DFT results

In4P3As (P3m1, no. 156) by PBEsol+D3(BJ) -> lowest optical phonon at the zone centre (negative if imaginary) 36.05 cm⁻¹
KIrS2 (R3m, no. 160) by GW (G0W0 from r2SCAN) -> computed smallest direct gap 2.235 eV
Nb4Co (I4/m, no. 87) by GGA-PBEsol -> elastic constant C33 299.8 GPa, elastic constant C44 39.28 GPa, Poisson's ratio (Hill average) 0.380, longitudinal speed of sound in a polycrystal 5.457 km/s, transverse speed of sound in a polycrystal 2.404 km/s, elastic Debye temperature 320.0 K
Ca2Ge3O8 (C2/m, no. 12) by GGA-PBEsol -> static permittivity 10.8
InGa2AlSb2As2 (Cm), -3% uniaxial strain along [001], other dimensions held by GGA-PBEsol (remark: without LO-TO splitting) -> top optical phonon 353 cm-1
D03 Ta3W by LDA -> volume 16.7 Å³/atom
Ta2W2Ag (I4/mmm, no. 139), using the Ta2W2Ru cell parameters by GGA-PBEsol -> resistivity times mean free path, ρλ (along c) 17.80 10⁻¹⁶ Ω m²
BaInAu2Zn2 (C2/m, no. 12) by r²SCAN -> volume 23.1 Å³/atom
La4RuIr (Cmmm, no. 65) by mBEEF -> computed band gap 0.00 eV
CsLiO2Cl (Cm, no. 8) by GGA-PBEsol (remark: without LO-TO splitting) -> top optical phonon 1193 cm-1
LaNiSi2 (R-3m, no. 166), using the SrNiSi2 cell parameters by r²SCAN -> phonon-limited resistivity at 300 K 21.6 μΩ cm
Al3PAsSb (Cm) by GGA-PBEsol (remark: without LO-TO splitting) -> top optical phonon 413 cm-1
InGa3AsSb3 (Cm, no. 8) by PET-MAD-S 1.6 (machine-learned potential) -> bulk modulus 45 GPa
CsNa2Bi (Pmmn), -0.5% uniaxial strain along [010] by r²SCAN -> lowest optical phonon at the zone centre (negative if imaginary) 36.29 cm⁻¹
Ti4Ni4In2BiSb (I-4, no. 82), biaxially strained by -1.5% in the (001) plane by HSE -> computed band gap 0.56 eV
TlGeSbCl6 (P312), on the lattice of TlGeSbBr6 by HSE -> computed smallest direct gap 3.454 eV